First-principles data

ordered Na2AgI2.5Cl0.5 (C2/m) by DFT-PBEsol → E_f -1.08 eV/atom
Zr2SOH2Br2 (Pm), +2.4% shear strain between [100] and [010] by DD-r2SCANH → theoretical min. direct gap 3.926 eV, median of the energy distribution of optical transitions 7.204 eV
BiO2 (I4_1/amd) by DFT-HSE06 → DOS within ~0.4 eV of EF 0.192 states/eV per atom
ZrRuFePb (F-43m) by vdW-DF-C09 → elastic stiffness coefficient c44 94.70 GPa, Poisson's ratio (Voigt–Reuss–Hill average) 0.302, longitudinal wave speed cL in a polycrystal 5.164 km/s, polycrystalline transverse sound velocity 2.752 km/s, Debye temperature from elastic constants 359.9 K